First-principles data

Within MS1, Ca incorporated on the Ga sublattice (site 2 of 2) in Ga4SrO7 (C2/c, no. 15) (substitution level 1/8) is found to have a net spin moment of the cell of 1 μB and a largest spin moment on one atom of 0.657 μB.

Within DFT (PBEsol), Ta incorporated on the Zr sublattice in Ga5MnZr (P4/mmm, no. 123) (substitution level 1/4) (remark: doubtful) is found to have a lattice constant a of 4.079 Å, a lattice constant c of 6.664 Å, a mean distance from the doped site to its 12 nearest neighbours of 2.856 Å and a change in volume per atom of -0.780 %.

a (11-20)-oriented In4HgP4S surface (R3m, no. 160) (d_slab = 4.2 Å) was studied in hybrid DFT (HSE06), where its electron affinity equals 3.38 eV.

Within DFT (PBEsol), Ti incorporated on the Sc sublattice in orthorhombic perovskite ScYO3 (substitution level 1/8) is found to have a net spin moment of the cell of 1 μB and a largest spin moment on one atom of 0.612 μB.